Crystal, Symmetry, Method, Result, experimental value
Pr2B4O8ICl, P1, r2SCAN+rVV10, volumetric mass density 4.47 g/cc; decomposition energy ΔE_d (compound minus competing phases) 39 meV per atom, -
MoNi4, I4/m, r²SCAN, volumetric mass density 9.70 g/cc; cohesive energy E_c 4.89 eV/atom; density of states at the Fermi energy 1.064 per eV per atom, -
ScGaHfO5, P2/m, r²SCAN, volumetric mass density 6.09 g/cc; decomposition energy ΔE_d (compound minus competing phases) 28 meV per atom; cohesive energy E_c 6.68 eV/atom, -
Ba2HfIrO6, P-3m1, r²SCAN, volumetric mass density 8.73 g/cc; decomposition energy ΔE_d (compound minus competing phases) 1 meV per atom; cohesive energy E_c 6.22 eV/atom; density of states at the Fermi energy 0.24 per eV per atom, -
IrTeF7, P21/c, r2SCAN+rVV10, volumetric mass density 5.60 g/cc; decomposition energy ΔE_d (compound minus competing phases) 46 meV per atom; cohesive energy E_c 3.72 eV/atom, -
Cu2TaO4, P21/c, r2SCAN+rVV10, volumetric mass density 6.58 g/cc; decomposition energy ΔE_d (compound minus competing phases) 55 meV per atom; cohesive energy E_c 5.85 eV/atom, -
FeSc2TaS6, I-4m2, r2SCAN+rVV10, volumetric mass density 4.26 g/cc; decomposition energy ΔE_d (compound minus competing phases) 71 meV per atom; cohesive energy E_c 5.54 eV/atom; density of states at the Fermi energy 0.32 per eV per atom, -
NbVS3, P-3, r2SCAN+rVV10, volumetric mass density 4.56 g/cc; decomposition energy ΔE_d (compound minus competing phases) 73 meV per atom; cohesive energy E_c 5.49 eV/atom; density of states at the Fermi energy 0.30 per eV per atom, -
SrCuO2, P42/mmc, r2SCAN+U, volumetric mass density 5.58 g/cc; decomposition energy ΔE_d (compound minus competing phases) 43 meV per atom, "SrCuO2 (Cmcm): density 5.32 g/cm³ (single crystal, X-ray density)"
Ni2InSb3, C2221, r2SCAN+rVV10, volumetric mass density 8.30 g/cc; decomposition energy ΔE_d (compound minus competing phases) 216 meV per atom; cohesive energy E_c 3.51 eV/atom; density of states at the Fermi energy 0.52 per eV per atom, -
CuNbO3, C2/m, r2SCAN+rVV10, volumetric mass density 5.12 g/cc; decomposition energy ΔE_d (compound minus competing phases) 54 meV per atom; cohesive energy E_c 6.05 eV/atom, -
Ti3O5, C2, r2SCAN+U, volumetric mass density 4.26 g/cc, "Ti3O5 (monoclinic, C2/m): density 4.24 g/cm³ (X-ray density)"
ZnTiN2, P3m1, r²SCAN, volumetric mass density 5.54 g/cc; decomposition energy ΔE_d (compound minus competing phases) 44 meV per atom; cohesive energy E_c 4.95 eV/atom, -
Sr2MnOS3, P21, r²SCAN, volumetric mass density 3.68 g/cc; cohesive energy E_c 4.64 eV/atom, -
SrZr2NbN5, Pnma, r²SCAN, volumetric mass density 6.06 g/cc; decomposition energy ΔE_d (compound minus competing phases) -5 meV per atom; cohesive energy E_c 6.37 eV/atom, -
orthorhombic Ruddlesden–Popper La4Ni3O10, Cmce, r²SCAN, volumetric mass density 7.15 g/cc; decomposition energy ΔE_d (compound minus competing phases) -2 meV per atom; cohesive energy E_c 6.11 eV/atom; density of states at the Fermi energy 0.11 per eV per atom, "La4Ni3O10 (Fmmm): density 7.16 g/cm³ (powder, 298 K, from literature cell parameters, X-ray density)"